Formula	Space group	System	Functional	Remark	Result
LaCoSb2	P4/nmm	neutral La vacancy, 32-atom cell, from the pure elements	DFT (r2SCAN)	-	defect formation energy 4.35 eV
LiInSi2O6	C2/c	Sb dopant on a Si site, 1 in 8	DFT (PBEsol)	doubtful	substitution energy 6.21 eV
Cs2RbInI4	P2/m	Te dopant on an I site (next to 3 Cs, 1 In and 2 Rb), 1 in 16	r2SCAN+rVV10	-	total spin moment per cell 1 μ_B; maximum site-projected spin moment 0.251 μ_B
Ba3NiO4	R-3c	-	AM05	-	maximum site-projected spin moment 1.243 μ_B